First-principles data

According to LDA, a 2D sheet of ClScTe (uniaxial strain of -1% parallel to the shortest primitive vector) has a hole mass (harmonic mean over directions) of 1.514 m_e. According to PBE, tetragonal Ba₃O₉SnTi₂ (P4/mmm, tetragonal) (+2.4% biaxial strain parallel to (100), zero out-of-plane strain) (remark: doubtful) has a hole mass (harmonic mean over directions) of 1.333 m_e. According to r2SCAN, CaCl2-type calcium bromide (Pnnm, orthorhombic) (remark: doubtful) has a hole mass (harmonic mean over directions) of 1.283 m_e. At the PBEsol level, orthorhombic GeHf₃O₈ (Pmm2, orthorhombic) (remark: doubtful) shows a hole mass (harmonic mean over directions) of 1.735 m_e. At the mBJ level, orthorhombic CdHg₂S₅Zn₂ (Imm2, orthorhombic) ((010) plane strained biaxially by -1.5%) shows a hole mass (harmonic mean over directions) of 0.582 m_e. According to PBE+SOC, cubic rubidium cadmium trifluoride (Pm3̄m, cubic) ([001], [110] shear strain component = +1.5%) (remark: doubtful) has a hole mass (harmonic mean over directions) of 1.035 m_e. According to TPSS, monoclinic PbSSeSn (Pm, monoclinic) (remark: doubtful: the k-points may have missed a band edge, or a crossing of bands) has a hole mass (harmonic mean over directions) of 0.379 m_e. At the PBE level, orthorhombic LaOS (Cmce, orthorhombic) (-1.5% uniaxial deformation along [100]) (remark: doubtful) shows a hole mass (harmonic mean over directions) of 0.970 m_e.